First-principles data

trigonal K₃Li₂ScF₉ in P3̄m1 / HSE / size of the largest magnetic moment inside any fluorine atomic sphere 0.34 μ_B
tetragonal Ba₂ScO₄ in I4/mmm / HSE / size of the largest magnetic moment inside any oxygen atomic sphere 0.38 μ_B
MnSc7Cl12 in R-3 / HSE / size of the largest magnetic moment inside any manganese atomic sphere 0.80 μ_B / size of the largest magnetic moment inside any scandium atomic sphere 0.25 μ_B
MgMnAsO6 in P-31c / HSE / size of the largest magnetic moment inside any manganese atomic sphere 2.69 μ_B / size of the largest magnetic moment inside any oxygen atomic sphere 0.36 μ_B
monoclinic CuPS₃ in C2/m / HSE / size of the largest magnetic moment inside any copper atomic sphere 0.50 μ_B / size of the largest magnetic moment inside any sulfur atomic sphere 0.19 μ_B
rhombohedral Ba₄Pd₃NbO₁₂ in R3̄m / HSE / size of the largest magnetic moment inside any palladium atomic sphere 0.51 μ_B / size of the largest magnetic moment inside any oxygen atomic sphere 0.10 μ_B
orthorhombic Li₂CoFeO₄ in Imma / HSE / size of the largest magnetic moment inside any iron atomic sphere 4.02 μ_B / size of the largest magnetic moment inside any oxygen atomic sphere 0.22 μ_B
Rb6Co3Cl14 in P1 / HSE / size of the largest magnetic moment inside any cobalt atomic sphere 3.07 μ_B / size of the largest magnetic moment inside any chlorine atomic sphere 0.18 μ_B
rhombohedral BaCuF₆ in R3̄m / HSE / size of the largest magnetic moment inside any copper atomic sphere 0.64 μ_B
trigonal Ba₃Fe₂RuO₉ in P3̄m1 / HSE / size of the largest magnetic moment inside any iron atomic sphere 4.04 μ_B / size of the largest magnetic moment inside any ruthenium atomic sphere 1.18 μ_B / size of the largest magnetic moment inside any oxygen atomic sphere 0.13 μ_B
rhombohedral CuPd₃O₆ in R3 / HSE / size of the largest magnetic moment inside any palladium atomic sphere 1.13 μ_B / size of the largest magnetic moment inside any copper atomic sphere 0.77 μ_B
monoclinic Cu₃O₄ in P2₁/c / HSE / size of the largest magnetic moment inside any copper atomic sphere 0.66 μ_B
orthorhombic Cu₃GeO₄ in Pmn2₁ / HSE / size of the largest magnetic moment inside any copper atomic sphere 0.59 μ_B
trigonal Rb₃Cu₂FeCl₉ in P3̄m1 / HSE / size of the largest magnetic moment inside any iron atomic sphere 4.15 μ_B / size of the largest magnetic moment inside any copper atomic sphere 0.32 μ_B / size of the largest magnetic moment inside any chlorine atomic sphere 0.12 μ_B
rhombohedral CuPSe₃ in R3̄ / HSE / size of the largest magnetic moment inside any copper atomic sphere 0.37 μ_B / size of the largest magnetic moment inside any selenium atomic sphere 0.13 μ_B
Tl2CoBr2F2 in C2/m / HSE / size of the largest magnetic moment inside any cobalt atomic sphere 2.55 μ_B
cubic NiZr₆Br₁₅ in Im3̄m / HSE / size of the largest magnetic moment inside any nickel atomic sphere 0.40 μ_B / size of the largest magnetic moment inside any zirconium atomic sphere 0.12 μ_B
Cs2N2F in C2/m / HSE / size of the largest magnetic moment inside any nitrogen atomic sphere 0.13 μ_B
monoclinic Mo₄O₁₁ in Cc / HSE / size of the largest magnetic moment inside any molybdenum atomic sphere 1.18 μ_B / size of the largest magnetic moment inside any oxygen atomic sphere 0.10 μ_B
trigonal Rb₃AgMg₂Cl₉ in P3̄m1 / HSE / size of the largest magnetic moment inside any silver atomic sphere 0.42 μ_B
monoclinic Ca₂MnScO₆ in P2₁/c / HSE / size of the largest magnetic moment inside any manganese atomic sphere 2.68 μ_B / size of the largest magnetic moment inside any oxygen atomic sphere 0.53 μ_B
Ba2CaNbO6 in Fm-3m / HSE / size of the largest magnetic moment inside any oxygen atomic sphere 0.18 μ_B
orthorhombic Mn₂BrCl₅ in Amm2 / HSE / size of the largest magnetic moment inside any manganese atomic sphere 4.02 μ_B / size of the largest magnetic moment inside any bromine atomic sphere 0.11 μ_B
BiNiTeO6 in P-31c / HSE / size of the largest magnetic moment inside any nickel atomic sphere 1.20 μ_B / size of the largest magnetic moment inside any oxygen atomic sphere 0.10 μ_B
tetragonal Cs₃HfF₈ in I4̄2m / HSE / size of the largest magnetic moment inside any fluorine atomic sphere 0.23 μ_B
rhombohedral Ba₂PtGaO₆ in R3̄m / HSE / size of the largest magnetic moment inside any platinum atomic sphere 0.41 μ_B / size of the largest magnetic moment inside any oxygen atomic sphere 0.14 μ_B
Sr3Ce2PaN6 in C2/m / HSE / size of the largest magnetic moment inside any cerium atomic sphere 0.90 μ_B
Rb2NaZnF6 in Fm-3m / HSE / size of the largest magnetic moment inside any zinc atomic sphere 0.30 μ_B / size of the largest magnetic moment inside any fluorine atomic sphere 0.12 μ_B
orthorhombic Cu₃GeF₈ in C222 / HSE / size of the largest magnetic moment inside any copper atomic sphere 0.51 μ_B